Calculated properties

crystal, space group, experiment, method, shear modulus [GPa], Young's modulus [GPa]
tetragonal Cd2GeSiP4, I-4, -, r2SCAN, 41, 104
tetragonal RbGdHfO4 (rubidium gadolinium hafnium oxide), P-421m, -, r2SCAN, 43, 112
tetragonal V-Re compound V2Re, I4/mmm, -, r2SCAN, 128, 330
rhombohedral Zr, R-3m, "Zr (P63/mmc): Young's modulus 96.5 GPa (297 K, crystal bar); Zr (hcp, P63/mmc): shear modulus 34.5 GPa", r2SCAN, 35, 94
tetragonal Ta2HS, P4/nmm, -, r2SCAN+rVV10, 65, 169
Sc2Si2S7, P21/c, -, r2SCAN, 37, 93
Ni3Pt2Ga10, R-3m, -, r2SCAN, 32, 90
cubic Na6O9S2, Fm-3m, -, r2SCAN, 24, 62
triclinic Ca12Te4O25, P1, -, r2SCAN, 50, 131
orthorhombic Ni2GeSb, Pmmn, -, r2SCAN, 53, 142
rhombohedral Pb4SF6, R-3m, -, r2SCAN+rVV10, 24, 65
cubic ScHf6N8 (scandium hafnium nitride), Fm-3m, -, r2SCAN+rVV10, 189, 457
tetragonal CaIrGe3 (calcium iridium germanide), I4mm, -, r2SCAN, 38, 101
hexagonal HgMoTe2 (mercury molybdenum telluride), P63/mmc, -, r2SCAN+rVV10, 15, 40
hexagonal GeSi2N4, P63/m, -, r2SCAN, 115, 295
CaAu3Al7, R-3c, -, r2SCAN, 49, 126